Calculated properties

CdZnSeTe (R3m), (11-20) surface, 6.4 Å film by optB88-vdW → valence band maximum below the vacuum level 5.54 eV
D022 NbAl₃, Pb_Al (site 2 of 2), 1 out of 27 by revTPSS (remark: doubtful: the average over energy may be far from the value at the Fermi level itself, and can even change the other way) → density of states N(E) averaged over approximately EF ± 0.4 eV 0.165 states/eV per atom
NbMoS₄ (Cm, monoclinic), 2D sheet, 3-layer-thick film by PBE+D3(BJ) → cleaving energy 0.62 J/m^2
PdNiGe (P4/nmm, tetragonal) by PW91 → density of states N(E) averaged over approximately EF ± 0.4 eV 0.226 states/eV per atom
GeSi₃O₈ (C2, monoclinic), neutral Cuᵢ, periodic cell with 24 atoms by PBE+D3 → net magnetic moment of the simulation cell (spin only) 1 μ_B, largest local magnetic moment (spin contribution) 0.296 μ_B
Hf₃TiC₄ (R3̄m, rhombohedral), neutral Bᵢ, periodic cell with 32 atoms by DFT (PBE) → density of states N(E) averaged over approximately EF ± 0.4 eV 0.180 states/eV per atom
W6C5 (C2/m), (110) surface, 13.1 Å film by r2SCAN meta-GGA → surface formation energy 2.20 J/m^2
In, slab cut parallel to the (111) plane, ca. 10 Å thick by DFT-LDA → electron work function 4.09 eV
WMoO₆ (P4mm, tetragonal), neutral V_O (next to 1 Mo), periodic cell with 32 atoms by DFT (PBEsol) → average outward displacement of the defect's nearest neighbors 0.451 Å, maximum host-atom displacement 0.451 Å
W2SSe3 (P-6m2), neutral Se-on-W antisite (site 1 of 3), 36-atom cell, from the pure elements by rev-vdW-DF2 (remark: doubtful: it includes the strain energy of another functional's geometry) → E_form 4.87 eV
Ga₂TeSe (P6̄m2, hexagonal) by PBEsol+D3 → bulk modulus B0 35 GPa
diamond cubic Si (Fd-3m), P substituting for Si, 6.25% P by r2SCAN meta-GGA → theoretical largest Eg near the Fermi energy 0.307 eV, theoretical energy gap between occupied and unoccupied states 0.000 eV; vs measured: Si (Fd-3m): band gap 1.14 eV (undoped)